Calculated properties

Crystal	Space group	Case	Theory	Quadrupole coupling constant C_Q(²⁷Al) [MHz]	N↑ − N↓ in the atom's Voronoi cell [electrons]
α-aluminum oxide	R3̄c	phosphorus substitutional on aluminum (P_Al), charge -1, spin 1/2, about C3 symmetry, nucleus: Al with 6 O at 1.87 to 1.98 Å, 3.18 Å from the atom with the most spin	DD-PBE0 on HSE06 geometries	2.42	0.009
wurtzite AlN	P63mc	vacancy of N next to interstitial H, charge -1, spin 1/2, about C1 symmetry, nucleus: Al with 3 N at 1.90 to 1.94 Å, 3.07 Å from the atom with the most spin	DD-PBE0 on HSE06 geometries	3.86	0.162